Computed values

Experiment gives K2CsSb (Fm-3m) a band gap of 1.0 eV. According to HSE06+D3, K2CsSb (#164) has a computed bandgap energy of 1.06 eV.
At the RPBE level, a (11-20)-oriented surface of LaSrPTe (#160) (remark: relaxed again to a volume 10% larger than its try's) shows a *CO adsorption energy ΔE from RPBE of -0.57 eV, a *H2O adsorption energy ΔE from RPBE of -0.83 eV and a ΔE_CO* − ΔE_H2O* calculated with RPBE of 0.25 eV.
According to r²SCAN, a dilute Cu solute in MgZr4 (I4/m) has a Cu solution enthalpy of 0.18 eV, an enthalpy of solution of Cu at saturation of 0.57 eV, a change in crystal volume on incorporating a single copper impurity of -11.0 Å³ and a heat of solution at saturation minus that from the element of 0.38 eV.
At the HSE06 level, Cu(N2)(AsF6) (P21/c) shows a computed bandgap energy of 4.43 eV.
According to r²SCAN, a (0001)-oriented surface of TiHf2SrN4 (#166) has an E_vac − EF of 3.20 eV.
According to a hydrogen-like model (on r²SCAN+rVV10's band mass), an interstitial H atom in Sn3HfO8 (#3) (remark: a hydrogen-like estimate) has an interstitial H donor level below the CBM (DD-RSH-CAM) of 0.02 eV and a DD-RSH-CAM depth of the defect's deepest level from the nearer band edge of 0.02 eV.
At the r²SCAN+rVV10 level, a (100)-oriented surface of Mo2NbCuS6 (#62) (against: TiO2) shows an ionization energy (IE) calculated with a semilocal XC functional of 4.35 eV and an E_vac − E_CBM (semilocal DFT) of 3.70 eV.
According to HSE06, Ca9As2Se6 (#63) has a computed minimum direct band gap of 2.09 eV and a computed electronic band gap Eg with SOC included of 1.98 eV.
According to r²SCAN+rVV10, NaSb2Te2 (#166) has a shear elastic modulus of 23 GPa and a Young's modulus of 57 GPa.
At the r²SCAN level, Be5CuZr3 (#189) shows a volume per atom of 14.0 Å³/atom.
According to r²SCAN+rVV10, ZrSr3O5 (#127) has a magnetization M of 0.00 Bohr magnetons per atom.
At the HSE06+D3 level, InCdLiS3 (#12) shows a computed bandgap energy of 2.42 eV.
According to DD-RSH-CAM with spin-orbit coupling, LiCa3AlAs2S2 (R3m) has a computed DD-RSH-CAM minimum direct gap minus fundamental gap of 0.34 eV.
At the r²SCAN level, an interstitial H atom in Ta2MgN3 (#193) shows a binding energy (BE) of one additional H atom of -1.43 eV, a lattice volume expansion due to a single hydrogen interstitial of 3.0 Å³ and a change in total magnetization of the cell upon insertion of one H atom of 0.00 μ_B.
At the r²SCAN level, UCo3B2 (P6/mmm) shows a magnetization M of 0.27 Bohr magnetons per atom.
According to GGA-PBEsol, Ti9Hf6KRbC12O6 (#149) has a shear elastic modulus of 99 GPa and a Young's modulus of 246 GPa.
According to r²SCAN+rVV10, In2Rb2Te3Se (#42) has a density ρ of 5.15 g/cc, an energy above the convex hull of competing phases of 11 meV/atom and an E_coh per atom of 3.07 eV atom⁻¹.
Experiment gives TiCaO3 (Pnma) a band gap of 3.6 eV (approximate). According to HSE06, orthorhombic TiCaO3 (#62) has a computed bandgap energy of 3.95 eV.
According to r²SCAN+rVV10, CsYTe2 (R-3m) has an average surface energy of the equilibrium crystal shape of 0.38 J/m², a Wulff area ratio A_{hkl}/A_total for the dominant form of 79 %, a Wulff shape flatness of 1, an elongation of the crystal's equilibrium form of 1.04, a Wulff shape sphericity Ψ of 0.86 and a formation energy at a particle size of 5 nm of -1.544 eV atom⁻¹.
At the r²SCAN+rVV10 level, Cs6Ta5NbBrF35 (P1) shows a ΔHf of -3.47 eV atom⁻¹.
According to r²SCAN, BiGa8As7 (#216) has a density ρ of 5.63 g/cc, an energy above the convex hull of competing phases of 37 meV/atom and an E_coh per atom of 3.18 eV atom⁻¹.
According to r²SCAN, Ir2Ca4Si (#123) has a volume per atom of 23.7 Å³/atom.
At the HSE06 level, Li5MnN2 (Pmmm) shows a computed bandgap energy of 0.00 eV.
According to r²SCAN+rVV10, Mo12In3RbTe5S7 (#6) has a magnetization M of 0.00 Bohr magnetons per atom.